Computed values

Within r²SCAN+rVV10//rev-vdW-DF2, the elementary step SiClF3* → SiClF2* + F* on the Ni-terminated (100) surface of δ-Ni2Si (axes b < a < c) (remark: the same calculation in rev-vdW-DF2 missed its lab check; DFT didn't follow the whole path) is found to have an activation barrier from the adsorbed reactant of 0.89 eV and an energy of the transition state relative to the gas-phase reactant of 0.23 eV. Within rev-vdW-DF2, the reaction SiClCH2CHCH2* → CH2CHCH2* + SiCl* on Co/Si-terminated CoSi(100) (remark: this method missed its lab check) is found to have an activation barrier from the adsorbed reactant of 0.94 eV. dissociation of adsorbed SiBrCl into SiCl* and Br* on Si-terminated t-WSi2(112) (tetragonal) was studied in r²SCAN+rVV10//rev-vdW-DF2 (remark: the same calculation in rev-vdW-DF2 missed its lab check), where its activation barrier from the adsorbed reactant equals 0.21 eV. Within optB88-vdW//rev-vdW-DF2, loss of one H atom from adsorbed CH2CHC to the surface, forming CHCHC* and H*, on Al-terminated Al3Ti(110) (remark: the same calculation in rev-vdW-DF2 missed its lab check) is found to have an activation barrier from the adsorbed reactant of 1.38 eV. Within rev-vdW-DF2, the reaction WH2(cyclo[CCHCHCHCH])(Cp)* → WH2(Cp)* + cyclo[CCHCHCHCH]* on W(110) (remark: this method missed its lab check) is found to have an activation barrier from the adsorbed reactant of 1.14 eV. Within rev-vdW-DF2, the reaction Mo(C6H6)2* → Mo(cyclo[CCHCHCHCHCH])(C6H6)* + H* on Si-terminated Mo3Si(110) (remark: this method missed its lab check; the barrier may be too low, as DFT didn't follow the whole path) is found to have an activation barrier from the adsorbed reactant of 0.62 eV and an energy of the transition state relative to the gas-phase reactant of -0.36 eV. Within r²SCAN+rVV10//rev-vdW-DF2, the reaction Ru(tmm)(CO)3* → Ru(tmm)(CO)2* + CO* on Ru(0001) precovered with 1.9 tmm per nm² (1.59 nm² cell, tmm: trimethylenemethane) (remark: the same calculation in rev-vdW-DF2 missed its lab check on clean surfaces' barriers) is found to have an activation barrier from the adsorbed reactant of 0.09 eV and an energy of the transition state relative to the gas-phase reactant of -3.70 eV. Within r²SCAN+rVV10//rev-vdW-DF2, CHCHCHCHCH* → CHCHCH* + C2H2* on Si-terminated CoSi2(111) (remark: the same calculation in rev-vdW-DF2 missed its lab check) is found to have an activation barrier from the adsorbed reactant of 0.85 eV.